DFT results

* triclinic Y₃Au₇Ga₄ (P-1), neutral point defect V_Au (next to 6 Au, 2 Ga and 4 Y), 28-atom cell, from the pure elements: r2SCAN (remark: doubtful: a label or description may not fit the structure that was computed) defect formation enthalpy ΔH_f 0.80 eV
* monoclinic ordered In₀.₃₇₅Al₀.₆₂₅P₀.₇₅Sb₀.₂₅ (Cm), neutral point defect V_Al (site 5 of 5), 48-atom cell, from the pure elements: MS1 (remark: doubtful: it includes the strain energy of another functional's geometry) defect formation enthalpy ΔH_f 4.88 eV
* orthorhombic CaZnIn (Pnma), neutral point defect In_Zn, 24-atom cell, from the pure elements: PBEsol defect formation enthalpy ΔH_f -0.15 eV
* monoclinic Y₃Co₂Al₉ (C2/m), neutral point defect Co_Y (17-fold site), 28-atom cell, from the pure elements: TM (remark: doubtful: it includes the strain energy of another functional's geometry) defect formation enthalpy ΔH_f 3.37 eV
* rhombohedral Zr₂Nb₅C₃ (R-3m), neutral point defect V_Nb (site 2 of 3), 40-atom cell, from the pure elements: PBEsol defect formation enthalpy ΔH_f 3.42 eV
* tetragonal IrCu₂Al₃ (P4/mmm), neutral point defect Al_Cu, 24-atom cell, from the pure elements: r2SCAN defect formation enthalpy ΔH_f 1.24 eV
* Pd3Ag2S (P4132), neutral Pd-on-S antisite, 24-atom cell, from the pure elements: MACE-MPA-0 (machine-learned potential) defect formation enthalpy ΔH_f 2.12 eV
* triclinic Sc₃Se (P1), neutral point defect V_Sc (14-fold site), 32-atom cell, Sc-rich: HSE06 (remark: doubtful: it includes the strain energy of another functional's geometry) defect formation enthalpy ΔH_f 1.90 eV
* tetragonal ordered Ge₀.₂Si₀.₈ (I4₁/a), neutral point defect V_Ge, 40-atom cell, Si-rich: LDA (remark: doubtful: it includes the strain energy of another functional's geometry) defect formation enthalpy ΔH_f 4.00 eV
* orthorhombic In₅N₂PAs₂ (Imm2), neutral point defect V_N, 30-atom cell, from the pure elements: vdW-DF2 (remark: doubtful: it includes the strain energy of another functional's geometry) defect formation enthalpy ΔH_f 0.50 eV
* tetragonal La₈Ge₅Sb (I-4), neutral point defect Laᵢ, 28-atom cell, from the pure elements: LDA (remark: doubtful: it includes the strain energy of another functional's geometry) defect formation enthalpy ΔH_f 1.25 eV
* monoclinic Mg₂GeSi₂O₈ (C2/m), neutral point defect V_Mg, 26-atom cell, from the pure elements: PET-OMat-S+D3(BJ) (machine-learned potential) defect formation enthalpy ΔH_f 8.78 eV
* triclinic Re₄Al₁₁ (P-1), neutral point defect Re_Al (site 5 of 6), 30-atom cell, Re-rich: TM (remark: doubtful: it includes the strain energy of another functional's geometry) defect formation enthalpy ΔH_f 1.43 eV
* trigonal Ru₂Cu₇Al₃ (P3m1), neutral point defect V_Cu (next to 3 Al and 8 Cu), 36-atom cell, from the pure elements: r2SCAN defect formation enthalpy ΔH_f 0.45 eV
* In7GaAs7Sb (Cm), neutral Ga interstitial, 32-atom cell, from the pure elements: HSE06 (remark: doubtful: it includes the strain energy of another functional's geometry) defect formation enthalpy ΔH_f 2.42 eV
* tetragonal TaNi₁₄Ga (P4/mmm), neutral point defect V_Ni (site 2 of 5), 32-atom cell, from the pure elements: PBEsol defect formation enthalpy ΔH_f 1.34 eV
* cubic HfZrRuRh (F-43m), neutral point defect Zr_Hf, 32-atom cell, from the pure elements: PET-OMAD-S (machine-learned potential) defect formation enthalpy ΔH_f 0.21 eV
* tetragonal HfPd₅In₄ (P4/mmm), neutral point defect V_In (next to 6 In and 8 Pd), 40-atom cell, from the pure elements: r2SCAN+SOC (remark: doubtful: it includes the strain energy of another functional's geometry) defect formation enthalpy ΔH_f 1.58 eV
* tetragonal BaMg₄Ge₃ (P4/mmm), neutral point defect V_Ge (5-fold site), 32-atom cell, from the pure elements: HSE06 (remark: doubtful: it includes the strain energy of another functional's geometry) defect formation enthalpy ΔH_f 1.99 eV
* Sc5Ir6Sn (C2/m), neutral B interstitial, 24-atom cell, from the pure elements: optB88-vdW (remark: doubtful: it includes the strain energy of another functional's geometry) defect formation enthalpy ΔH_f 2.04 eV
* monoclinic Pd₂SnTe₃Se₃ (Cm), neutral point defect Hᵢ, 27-atom cell, from the pure elements: PET-OMAD-S (machine-learned potential) defect formation enthalpy ΔH_f 0.30 eV
* Y6Zn5Al (Cmmm), neutral Zn vacancy (site 3 of 3), 36-atom cell, from the pure elements: PBEsol defect formation enthalpy ΔH_f 1.32 eV
* cubic MoCr₄Pt (F-43m), neutral point defect Hᵢ, 24-atom cell, from the pure elements: r2SCAN+SOC defect formation enthalpy ΔH_f 0.42 eV
* TaNb14Mo (P4/mmm), neutral N interstitial, 32-atom cell, from the pure elements: r2SCAN+SOC (remark: doubtful: it includes the strain energy of another functional's geometry) defect formation enthalpy ΔH_f -2.83 eV
* orthorhombic Ga₂NAs (Pmc2₁), neutral point defect As_Ga (site 2 of 2), 32-atom cell, from the pure elements: PBEsol defect formation enthalpy ΔH_f 1.59 eV
* orthorhombic MgZn₆Ga₂ (Immm), neutral point defect Mgᵢ, 27-atom cell, from the pure elements: HSE06 (remark: doubtful: it includes the strain energy of another functional's geometry) defect formation enthalpy ΔH_f 0.39 eV
* tetragonal Li₂BaSiTe₄ (I-42m), neutral point defect Li_Si, 32-atom cell, from the pure elements: SevenNet-l3i5+D3(BJ) (machine-learned potential) defect formation enthalpy ΔH_f 0.32 eV
* Cu2Cr3AsS8 (R-3m), neutral H interstitial, 28-atom cell, from the pure elements: LDA (remark: doubtful: it includes the strain energy of another functional's geometry) defect formation enthalpy ΔH_f 0.08 eV
* monoclinic ordered In₀.₂Ga₀.₂Al₀.₆As (Cm), neutral point defect V_As (site 2 of 5), 30-atom cell, from the pure elements: r2SCAN defect formation enthalpy ΔH_f 4.48 eV
* tetragonal Nb₅W₂ (I4/mmm), neutral point defect V_Nb (site 2 of 3), 35-atom cell, W-rich: PET-OMAD-S (machine-learned potential) defect formation enthalpy ΔH_f 3.45 eV
* monoclinic ZnAl₄GeN₆ (Cm), neutral point defect Zn_Al (site 2 of 2), 36-atom cell, from the pure elements: MACE-MPA-0+D3(BJ) (machine-learned potential) defect formation enthalpy ΔH_f 3.46 eV
* ordered ZrSe₁.₅Te₀.₅, neutral point defect V_Te in a sheet, 36-atom cell, from the pure elements: PBEsol defect formation enthalpy ΔH_f 1.74 eV